Simulation summary

scalar-relativistic PBE0 gives an isolated V⁰–Se⁰ atom pair (lowest electronic state found, classical scattering by the repulsive part of the potential, by centre-of-mass energy) (remark: not checked against measurements) a σ_MT(E = 100 eV) of 3.85 Å², a σ_MT(E = 300 eV) of 2.36 Å², a σ_MT(E = 1000 eV) of 1.19 Å² and a σ_MT(E = 3000 eV) of 0.592 Å².

scalar-relativistic ωB97M-V predicts that an isolated N⁰–K⁰ atom pair (lowest electronic state found, classical scattering by the repulsive part of the potential, by centre-of-mass energy) (remark: not checked against measurements) has a σ_MT(E = 100 eV) of 2.02 Å², a σ_MT(E = 300 eV) of 1.18 Å², a σ_MT(E = 1000 eV) of 0.499 Å² and a σ_MT(E = 3000 eV) of 0.196 Å².